Simulation summary

[LDA] Sc-substituted polar orthorhombic HfO2 with Sc on 6.25% of cation sites and 1.56% of the O sites vacant to compensate it, (111) film, +3% biaxial strain, Hf30Sc2O63 SQS cell, homogeneous polarization switching via Pbcm with O crossing the cation planes (remark: the same calculation in r2SCAN+rVV10 missed its lab check; real films switch at far lower fields): theoretical intrinsic coercivity from the steepest slope of the polarization-reversal path, forward = 20.7 MV/cm, intrinsic E_c from the steepest slope of the path (backward) = 20.9 MV/cm
[LDA] polar orthorhombic (Pca21) HfO2 with Y on 12.5% of the cation sites and Mo on 6.25% of the cation sites, zero stress, one Hf26Y4Mo2O64 SQS supercell, coherent switching path through the t-phase (remark: the same calculation in r2SCAN+rVV10 missed its lab check; probably an upper bound; real films switch at far lower fields): theoretical intrinsic coercivity from the steepest slope of the polarization-reversal path, forward = 12.8 MV/cm, intrinsic E_c from the steepest slope of the path (backward) = 11.3 MV/cm
[r²SCAN+rVV10] Y-substituted polar orthorhombic Hf0.75Zr0.25O2 with Y on 12.5% of cation sites and 3.12% of the O sites vacant to compensate it, zero stress, one Hf21Zr7Y4O62 SQS supercell, coherent switching path through the t-phase (remark: this method missed its lab check; real films switch at far lower fields): theoretical intrinsic coercivity from the steepest slope of the polarization-reversal path, forward = 8.2 MV/cm, intrinsic E_c from the steepest slope of the path (backward) = 3.3 MV/cm
[LDA] Ca-doped wurtzite ZnO with Ca on 8.33% of cation sites, (0001) layer under equibiaxial strain of 0%, one Zn44Ca4O48 special quasi-random cell, domain-wall-free polarity inversion through the h-BN-like layered structure (remark: the same calculation in r2SCAN+rVV10 missed its lab check; real films switch at far lower fields): theoretical intrinsic coercivity from the steepest slope of the polarization-reversal path, forward = 28.1 MV/cm, intrinsic E_c from the steepest slope of the path (backward) = 28.0 MV/cm
[LDA] Hf0.5Zr0.5O2 in space group Pca2₁ (No. 29), (011) film, +1% biaxial strain, Hf16Zr16O64 SQS cell, homogeneous polarization switching via Pbcm with O crossing the cation planes (remark: the same calculation in r2SCAN+rVV10 missed its lab check; real films switch at far lower fields): theoretical intrinsic coercivity from the steepest slope of the polarization-reversal path, forward = 16.3 MV/cm, intrinsic E_c from the steepest slope of the path (backward) = 16.6 MV/cm
[r2SCAN] Y-substituted polar orthorhombic HfO2 with Y on 12.5% of cation sites and 3.12% of the O sites vacant to compensate it, Hf28Y4O62 SQS (one configuration), (111) film strained biaxially by +2%, collective polarization reversal, o-t-o path (remark: the same calculation in r2SCAN+rVV10 missed its lab check; real films switch at far lower fields): theoretical intrinsic coercivity from the steepest slope of the polarization-reversal path, forward = 5.8 MV/cm, intrinsic E_c from the steepest slope of the path (backward) = 2.5 MV/cm
[r²SCAN+rVV10] wurtzite AlN co-doped with Mg (16.7% of cation sites) and Hf (16.7% of cation sites), (0001) layer under equibiaxial strain of -3%, one Al32Mg8Hf8N48 special quasi-random cell, domain-wall-free polarity inversion through the h-BN-like layered structure (remark: this method missed its lab check; real films switch at far lower fields): theoretical intrinsic coercivity from the steepest slope of the polarization-reversal path, forward = 38.1 MV/cm, intrinsic E_c from the steepest slope of the path (backward) = 37.7 MV/cm
[PBEsol] wurtzite GaN with Zn on 8.33% of the cation sites and Ti on 8.33% of the cation sites, (0001) film at 0% biaxial strain, one quasi-random Ga40Zn4Ti4N48 cell, uniform polarization reversal through the layered hexagonal structure (remark: the same calculation in r2SCAN+rVV10 missed its lab check; real films switch at far lower fields): theoretical intrinsic coercivity from the steepest slope of the polarization-reversal path, forward = 35.4 MV/cm, intrinsic E_c from the steepest slope of the path (backward) = 34.8 MV/cm
[LDA] polar orthorhombic (Pca21) ZrO2 with uncompensated vacancies on 3.12% of the O sites, (001) film at 0% biaxial strain, Zr32O62 cell, uniform polarization reversal with the polar and spacer layers swapping roles (remark: the same calculation in r2SCAN+rVV10 missed its lab check; real films switch at far lower fields): theoretical intrinsic coercivity from the steepest slope of the polarization-reversal path, forward = 11.5 MV/cm, intrinsic E_c from the steepest slope of the path (backward) = 8.0 MV/cm
[r2SCAN] Gd-substituted polar orthorhombic Hf0.5Zr0.5O2 with Gd on 12.5% of cation sites and 3.12% of the O sites vacant to compensate it, (001) film, 0% biaxial strain, Hf14Zr14Gd4O62 SQS cell, homogeneous polarization switching via Pbcm with O crossing the cation planes (remark: the same calculation in r2SCAN+rVV10 missed its lab check; real films switch at far lower fields): theoretical intrinsic coercivity from the steepest slope of the polarization-reversal path, forward = 20.5 MV/cm, intrinsic E_c from the steepest slope of the path (backward) = 30.4 MV/cm
[PBEsol] Gd-substituted polar orthorhombic HfO2 with Gd on 12.5% of cation sites and 3.12% of the O sites vacant to compensate it, (001) thin film, in-plane biaxial strain +2%, one Hf28Gd4O62 quasirandom supercell, homogeneous ferroelectric switching along the polar/spacer layer-exchange path (remark: the same calculation in r2SCAN+rVV10 missed its lab check; real films switch at far lower fields): theoretical intrinsic coercivity from the steepest slope of the polarization-reversal path, forward = 32.6 MV/cm, intrinsic E_c from the steepest slope of the path (backward) = 5.6 MV/cm
[r²SCAN+rVV10] Mg-substituted polar orthorhombic Hf0.5Zr0.5O2 with Mg on 6.25% of cation sites and 3.12% of the O sites vacant to compensate it, Hf15Zr15Mg2O62 SQS (one configuration), (111) film strained biaxially by 0%, collective polarization reversal, o-t-o path (remark: this method missed its lab check; the tetragonal structure is distorted; real films switch at far lower fields): theoretical intrinsic coercivity from the steepest slope of the polarization-reversal path, forward = 10.0 MV/cm, intrinsic E_c from the steepest slope of the path (backward) = 9.1 MV/cm
[LDA] o-ZrO2 (Pca2_1) anion-doped with S on 1.56% of the anion sublattice, unstressed, Zr32O63S simulation cell, uniform polarization switching through a tetragonal intermediate structure (remark: the same calculation in r2SCAN+rVV10 missed its lab check; probably an upper bound; real films switch at far lower fields): theoretical intrinsic coercivity from the steepest slope of the polarization-reversal path, forward = 11.1 MV/cm, intrinsic E_c from the steepest slope of the path (backward) = 11.2 MV/cm
[LDA] polar orthorhombic (Pca21) ZrO2, (101) film at +3% biaxial strain, uniform polarization reversal through the tetragonal structure (remark: the same calculation in r2SCAN+rVV10 missed its lab check; the tetragonal structure is distorted; real films switch at far lower fields): theoretical intrinsic coercivity from the steepest slope of the polarization-reversal path, forward = 8.5 MV/cm, intrinsic E_c from the steepest slope of the path (backward) = 7.7 MV/cm
[r²SCAN+rVV10] wurtzite AlN co-doped with In (12.5% of cation sites) and Y (12.5% of cation sites), no applied stress, one quasirandom Al36In6Y6N48 supercell, single-domain homogeneous reversal by way of the h-BN-type structure (remark: this method missed its lab check; real films switch at far lower fields): theoretical intrinsic coercivity from the steepest slope of the polarization-reversal path, forward = 29.3 MV/cm, intrinsic E_c from the steepest slope of the path (backward) = 29.1 MV/cm
[r2SCAN] polar orthorhombic (Pca21) HfO2 with Ce on 12.5% of the cation sites, (001) film at 0% biaxial strain, one quasi-random Hf28Ce4O64 cell, uniform polarization reversal through the tetragonal structure (remark: the same calculation in r2SCAN+rVV10 missed its lab check; real films switch at far lower fields): theoretical intrinsic coercivity from the steepest slope of the polarization-reversal path, forward = 14.1 MV/cm, intrinsic E_c from the steepest slope of the path (backward) = 13.7 MV/cm
[r²SCAN+rVV10] wurtzite GaN with Li on 4.17% of the cation sites and Hf on 8.33% of the cation sites, stress-free, one quasi-random Ga42Hf4Li2N48 cell, uniform polarization reversal through the layered hexagonal structure (remark: this method missed its lab check; real films switch at far lower fields): theoretical intrinsic coercivity from the steepest slope of the polarization-reversal path, forward = 32.3 MV/cm, intrinsic E_c from the steepest slope of the path (backward) = 30.7 MV/cm
[PBEsol] polar orthorhombic (Pca21) Hf0.5Zr0.5O2 with Y on 6.25% of the cation sites and Ta on 6.25% of the cation sites, (001) thin film, in-plane biaxial strain 0%, one Hf14Zr14Y2Ta2O64 quasirandom supercell, homogeneous ferroelectric switching along the polar/spacer layer-exchange path (remark: the same calculation in r2SCAN+rVV10 missed its lab check; real films switch at far lower fields): theoretical intrinsic coercivity from the steepest slope of the polarization-reversal path, forward = 12.1 MV/cm, intrinsic E_c from the steepest slope of the path (backward) = 11.5 MV/cm
[LDA] wurtzite Al0.67Sc0.33N with Ca on 2.08% of the cation sites and Si on 2.08% of the cation sites, stress-free, one quasi-random Al30Sc16SiCaN48 cell, uniform polarization reversal through the layered hexagonal structure (remark: the same calculation in r2SCAN+rVV10 missed its lab check; real films switch at far lower fields): theoretical intrinsic coercivity from the steepest slope of the polarization-reversal path, forward = 9.0 MV/cm, intrinsic E_c from the steepest slope of the path (backward) = 8.7 MV/cm
[PBEsol] polar orthorhombic (Pca21) ZrO2 with Y on 6.25% of the cation sites and Mo on 3.12% of the cation sites, stress-free boundary conditions, one quasirandom Zr29Y2MoO64 simulation cell, whole-cell polarization switching that swaps polar and spacer layers (remark: the same calculation in r2SCAN+rVV10 missed its lab check; real films switch at far lower fields): theoretical intrinsic coercivity from the steepest slope of the polarization-reversal path, forward = 7.8 MV/cm, intrinsic E_c from the steepest slope of the path (backward) = 8.0 MV/cm
[r²SCAN+rVV10] w-Al0.75Sc0.25N:(Be,O) with Be substituting 8.33% of cations and O substituting 8.33% of anions, no applied stress, one quasirandom Al32Sc12Be4N44O4 supercell, single-domain homogeneous reversal by way of the h-BN-type structure (remark: this method missed its lab check; real films switch at far lower fields): theoretical intrinsic coercivity from the steepest slope of the polarization-reversal path, forward = 16.1 MV/cm, intrinsic E_c from the steepest slope of the path (backward) = 15.4 MV/cm
[r2SCAN] wurtzite AlN co-doped with Mg (8.33% of cation sites) and Si (8.33% of cation sites), (0001) layer under equibiaxial strain of +2%, one Al40Mg4Si4N48 special quasi-random cell, domain-wall-free polarity inversion through the h-BN-like layered structure (remark: the same calculation in r2SCAN+rVV10 missed its lab check; real films switch at far lower fields): theoretical intrinsic coercivity from the steepest slope of the polarization-reversal path, forward = 30.1 MV/cm, intrinsic E_c from the steepest slope of the path (backward) = 30.2 MV/cm
[r2SCAN] polar orthorhombic (Pca21) ZrO2 with Y on 9.38% of the cation sites and V on 9.38% of the cation sites, stress-free boundary conditions, one quasirandom Zr26Y3V3O64 simulation cell, whole-cell polarization switching that swaps polar and spacer layers (remark: the same calculation in r2SCAN+rVV10 missed its lab check; the polar phase is strongly distorted; real films switch at far lower fields): theoretical intrinsic coercivity from the steepest slope of the polarization-reversal path, forward = 3.3 MV/cm, intrinsic E_c from the steepest slope of the path (backward) = 3.5 MV/cm
[PBEsol] Pca2₁ ZrO2 with 3.12% V on cation sites and 1.56% N on anion sites, zero stress, one Zr31VO63N SQS supercell, coherent switching path through the t-phase (remark: the same calculation in r2SCAN+rVV10 missed its lab check; real films switch at far lower fields): theoretical intrinsic coercivity from the steepest slope of the polarization-reversal path, forward = 9.3 MV/cm, intrinsic E_c from the steepest slope of the path (backward) = 11.1 MV/cm
[r2SCAN] In-substituted polar orthorhombic HfO2 with In on 6.25% of cation sites and 1.56% of the O sites vacant to compensate it, Hf30In2O63 SQS (one configuration), (111) film strained biaxially by 0%, collective polarization reversal, o-t-o path (remark: the same calculation in r2SCAN+rVV10 missed its lab check; real films switch at far lower fields): theoretical intrinsic coercivity from the steepest slope of the polarization-reversal path, forward = 15.8 MV/cm, intrinsic E_c from the steepest slope of the path (backward) = 16.4 MV/cm
[r2SCAN] Be-substituted polar orthorhombic Hf0.5Zr0.5O2 with Be on 3.12% of cation sites and 1.56% of the O sites vacant to compensate it, (001) film, 0% biaxial strain, Zr16Hf15BeO63 SQS cell, homogeneous polarization switching via Pbcm with O crossing the cation planes (remark: the same calculation in r2SCAN+rVV10 missed its lab check; real films switch at far lower fields): theoretical intrinsic coercivity from the steepest slope of the polarization-reversal path, forward = 15.6 MV/cm, intrinsic E_c from the steepest slope of the path (backward) = 15.6 MV/cm
[r2SCAN] polar orthorhombic (Pca21) Hf0.5Zr0.5O2 with uncompensated vacancies on 3.12% of the O sites, (001) film at -2% biaxial strain, one quasi-random Hf16Zr16O62 cell, uniform polarization reversal through the tetragonal structure (remark: the same calculation in r2SCAN+rVV10 missed its lab check; real films switch at far lower fields): theoretical intrinsic coercivity from the steepest slope of the polarization-reversal path, forward = 15.4 MV/cm, intrinsic E_c from the steepest slope of the path (backward) = 14.7 MV/cm
[PBEsol] polar orthorhombic (Pca21) HfO2 with Y on 9.38% of the cation sites and V on 9.38% of the cation sites, stress-free, one quasi-random Hf26Y3V3O64 cell, uniform polarization reversal through the tetragonal structure (remark: the same calculation in r2SCAN+rVV10 missed its lab check; real films switch at far lower fields): theoretical intrinsic coercivity from the steepest slope of the polarization-reversal path, forward = 20.7 MV/cm, intrinsic E_c from the steepest slope of the path (backward) = 13.3 MV/cm
[PBEsol] HfO2 (Pca2₁) doped with Sn at 6.25% of the cation sublattice, (111) film, +2% biaxial strain, Hf30Sn2O64 SQS cell, homogeneous polarization switching via Pbcm with O crossing the cation planes (remark: the same calculation in r2SCAN+rVV10 missed its lab check; real films switch at far lower fields): theoretical intrinsic coercivity from the steepest slope of the polarization-reversal path, forward = 17.5 MV/cm, intrinsic E_c from the steepest slope of the path (backward) = 18.1 MV/cm
[r²SCAN+rVV10] wurtzite Al0.75Sc0.25N with Mg on 8.33% of the cation sites and Zr on 8.33% of the cation sites, stress-free, one quasi-random Al28Sc12Zr4Mg4N48 cell, uniform polarization reversal through the layered hexagonal structure (remark: this method missed its lab check; real films switch at far lower fields): theoretical intrinsic coercivity from the steepest slope of the polarization-reversal path, forward = 9.3 MV/cm, intrinsic E_c from the steepest slope of the path (backward) = 8.1 MV/cm
[r²SCAN+rVV10] Ca-substituted polar orthorhombic Hf0.75Zr0.25O2 with Ca on 3.12% of cation sites and 1.56% of the O sites vacant to compensate it, 0 GPa, one Hf23Zr8CaO63 quasirandom supercell, spatially uniform +P to −P switching, cross-plane oxygen motion through Pbcm (remark: this method missed its lab check; real films switch at far lower fields): theoretical intrinsic coercivity from the steepest slope of the polarization-reversal path, forward = 17.5 MV/cm, intrinsic E_c from the steepest slope of the path (backward) = 17.7 MV/cm
[r2SCAN] wurtzite AlN with Sr on 12.5% of the cation sites and Sn on 12.5% of the cation sites, stress-free, one quasi-random Al36Sr6Sn6N48 cell, uniform polarization reversal through the layered hexagonal structure (remark: the same calculation in r2SCAN+rVV10 missed its lab check; real films switch at far lower fields): theoretical intrinsic coercivity from the steepest slope of the polarization-reversal path, forward = 41.5 MV/cm, intrinsic E_c from the steepest slope of the path (backward) = 42.7 MV/cm